DFT results

[r2SCAN] a-InGaZnO (In:Ga:Zn = 2:3:1), O atom (bonded to 2 In and 1 Ga; 3.82 Å from the defect) at interstitial H (charge -1; as a hydroxyl; nearest metals Ga at 2.4 Å, In at 2.6 Å, Ga at 2.6 Å, In at 3.0 Å and Zn at 3.1 Å) (remark: not checked against measurements; a learned potential made the glass; metals trap two of the electrons, and in HSE06 such forms are almost never as stable as charge +1; without the cell's charged background, about 0.2 eV higher per unit of positive charge; with the core hole its sign may differ): initial-state contribution to the O 1s binding energy shift from the average over O atoms in the defect-free film = -0.47 eV, O 1s binding energy shift in the initial-state approximation, relative to the same atom without the defect = -0.06 eV
[scalar-relativistic r2SCAN] pair of neutral Cr and Kr atoms in vacuum, lowest electronic state found, relative to the separated-atom limit (remark: not checked against measurements): E_int at R = 2 Å = 2.643 eV, E_int at R = 2.2 Å = 1.235 eV, E_int at R = 2.4 Å = 0.591 eV, E_int at R = 2.6 Å = 0.290 eV, E_int at R = 2.8 Å = 0.143 eV, E_int at R = 3 Å = 0.067 eV
[r2SCAN] Mo at the Rh Σ11 (113) symmetric tilt GB with [1-10] tilt axis (fcc), one impurity atom per 0.84 nm² (remark: only its sign was checked against measurements): free-surface minus interface segregation energy per solute atom (Rice-Wang, negative = embrittling), with the most stable site on either fracture surface = -0.05 eV, change in the Griffith work of interfacial separation due to the solute (most stable site on either fracture surface) = -0.01 J/m2
[rev-vdW-DF2] bare AlN(10-10), band of the Mo-Cl stretch of Cl bonded to Mo (mixed with the motion of the slab's own bonds; one mode per cell) at the reacting site after the step MoO2Cl2 → MoO2Cl* + Cl*, simulation cell of 0.9 nm² (remark: the product may have lower forms; less sure, as it couples to atoms that were held): harmonic vibrational wavenumber ν̃ = 406 cm-1
[r2SCAN-D4//ωB97X-D3(BJ)] the gas-phase dissociative ionization e⁻ + MnBr3 → MnBr2 + Br⁺ + 2 e⁻ (remark: not checked against measurements): Eth (thermochemical, 0 K) = 13.55 eV
[HSE06] zinc-blende GaAs [F-43m], N on As's site next to a vacancy of Ga, charge -2, spin 1/2, about C1 symmetry, nucleus: Ga with 4 As at 2.46 to 2.50 Å, 2.47 Å from the atom with the most spin (remark: the isotropic part lacks core polarization): ⁶⁹Ga principal hyperfine coupling constant (smallest in magnitude) = 11.5 MHz, gallium-69 hyperfine parameter along the principal axis of second-strongest coupling = 14.7 MHz, largest-magnitude principal value of the ⁶⁹Ga hyperfine tensor = 46.0 MHz
[PBEsol] lutetium-doped Hf₀.₅Zr₀.₅O₂ in the polar Pca2_1 phase, Lu on 12.5% of cation sites with compensating V_O on 3.12% of O sites, stress-free, single Hf₁₄Zr₁₄Lu₄O₆₂ special quasirandom structure, collective polarization reversal through the nonpolar tetragonal intermediate (remark: not checked against measurements): switching barrier Eb = 26.1 meV per formula unit, energy difference between the reversed and initial states at fixed dopant positions = 24.2 meV per formula unit, Ps = ΔP/2 along the c axis = 38.1 μC/cm²
[LAK on r2SCAN geometries] Mo-substituted SnO₂ (P42/mnm, Sn-site dopant fraction x = 4.17%, N_Mo = 1.1×10²¹ cm⁻³), neutral dopants arranged periodically, fixed undoped r2SCAN cell, without spin-orbit interaction (remark: not checked against measurements; one dopant per cell can't show mixed charge states): number of free charge carriers in the host bands per impurity atom = 0.00
[PBEsol ΔSCF on r2SCAN+rVV10 geometries] bare W(110), O atom (in C5O5W; bonded to C, and to 2 W of the surface) of the adsorbed product of the step W(CO)6 → W(CO)5* + CO*, coverage 0.88 per nm² (remark: its lab check passed, but had no case like this; the product may have lower forms): O 1s core-level binding energy relative to EF (calibrated against one experimental peak) = 531.59 eV
[r2SCAN+SOC + Boltzmann transport] hexagonal Al₅W [P6₃22, hexagonal] (remark: the same calculation in r2SCAN missed its lab check): λa at 295 K, electron mean free path from (ρλ)_a/ρph,a = 23.6 nm, phonon-limited electron mean free path at 295 K along the c axis, calculated as ρλ divided by the phonon-limited resistivity = 20.8 nm, a-axis electron mean free path at 295 K (current-weighted average) = 24.2 nm, λe along c (current-weighted, T = 295 K) = 23.3 nm
[optB88-vdW//rev-vdW-DF2] TiCp adsorbed on N/Ti-terminated TiN(100) (remark: the same calculation in rev-vdW-DF2 missed its lab check): E_f [reference phases: Ti(s), CH₄(g), H₂(g)] = 5.07 eV
[B3LYP-D4/C-PCM] second intermediate in the aqueous cleavage of the Zn-O bond of Zn(OH)(H2O)2-OZn(OH)(H2O)2 (a cluster model of an oxide of In, Ga, Zn or Sn, such as IGZO or ITO) by H2PO4⁻, 3 further explicit waters, etchant at 1 mol/L, a path on which the metal first binds the new group; at this point: with the bond whole and a new group other than water on the metal: zinc–oxygen separation along the bond to the leaving group = 2.035 Å
[r2SCAN on HSE06 geometries] diamond cubic Si [Fd-3m], B on Si's site next to a vacancy of Si, charge -1, spin 1, about C3v symmetry, nucleus: Si with 3 Si at 2.36 to 2.37 Å, with the most spin, mean of 3 alike (remark: the isotropic part lacks core polarization): Si-29 contact hyperfine constant = -249 MHz, silicon-29 dipolar hyperfine coupling constant (A∥ − A_iso)/2 = -18.3 MHz
[PBEsol ΔSCF on r2SCAN+rVV10 geometries] p(2×1)-O/Mo(110) (0.5 ML, threefold hollow), surface Mo atom (bonded to 2 O and 10 Mo, and to O of the adsorbate; 1.1 Å below the adsorbate-free surface's top heavy atom) beside intact adsorbed acetic acid, at a coverage of 0.89/nm²: Mo 3d5/2 core-level binding energy relative to EF (calibrated against one experimental peak) = 228.36 eV, ΔEB(Mo 3d5/2) relative to the substrate line = 0.47 eV
[scalar-relativistic PBE0] pair of neutral Se and Cs atoms in vacuum, lowest electronic state found, relative to the separated-atom limit (remark: not checked against measurements): E_int at R = 0.3 Å = 10858.4 eV, E_int at R = 0.35 Å = 7396.2 eV, E_int at R = 0.4 Å = 5119.3 eV, E_int at R = 0.45 Å = 3614.3 eV, E_int at R = 0.5 Å = 2644.7 eV, E_int at R = 0.6 Å = 1520.8 eV
[HSE06 on r2SCAN geometries] InGaZnO₄ in the amorphous phase, Zn atom (bonded to 4 O; to 5 O without the defect; 2.35 Å from the defect) at an O vacancy holding one H (charge -1; as H on metal; the missing O was bonded to 1 In and 2 Zn; nearest metals Zn at 1.9 Å, In at 2.2 Å, Zn at 2.4 Å, Ga at 3.0 Å and Zn at 3.5 Å) (remark: such values missed their lab check; a learned potential made the glass; metals trap two of the electrons, and in HSE06 such forms are almost never as stable as charge +1): ⁶⁷Zn quadrupole coupling C_Q (eQV_zz/h) = -15.5 MHz